Calculated properties

Calculations on the recoil ejection of SiH2 from the surface of (2×1)-reconstructed Si$_{0.5}$Ge$_{0.5}$(100) surface with one H bonded to each dimer atom and 2.4 HF per nm² added afterward (kick along the outward normal to the group SiH2 as a whole, which has 2 Si-Ge bonds to the surface and whose Si lies 2.95 Å below the highest atom, 1.22 nm² cell at 0 K, one trajectory after a recoil of 5.216 eV) with r2SCAN molecular dynamics yield a SiH$_{2}$ kinetic energy perpendicular to the surface at 145.3 fs of 0.40 eV, a SiH$_{2}$ kinetic energy perpendicular to the surface at 178.3 fs of 0.33 eV, a SiH$_{2}$ kinetic energy perpendicular to the surface at 214.3 fs of 0.27 eV, a SiH$_{2}$ kinetic energy perpendicular to the surface at 253.3 fs of 0.24 eV and a SiH$_{2}$ kinetic energy perpendicular to the surface at 296.8 fs of 0.19 eV.